Computed values

| Compound | Theory | Nearest Cu neighbor distance in the transition-state geometry of the most favorable hop [Å] | Transition-state height above the clean surface's topmost atom, for the lowest-barrier hop [Å] | Bader charge at the transition state of the lowest-barrier hop [e] | Magnitude of the adatom's Hirshfeld spin moment at the transition state of the lowest-barrier hop [μB] |
|---|---|---|---|---|---|
| a single In adatom on Cu(110) | r2SCAN+rVV10 | 2.53 | 1.58 | 0.33 | 0.00 |